Calculated properties

Li2Be2S3 (C2/c) was studied in r2SCAN meta-GGA, where its valence-band hole effective mass at an angle of 3° to c equals 0.44 m₀, its effective hole mass parallel to b equals 1.8 m₀ and its hole effective mass m_h* at 3° from the (100) normal equals 2.9 m₀.
CaTiPt2Ga2 (P-3m1) was studied in r2SCAN meta-GGA, where its absorptive part of the interband relative permittivity at 3 eV equals 11 and its absorptive part of the interband relative permittivity at 5 eV equals 6.8.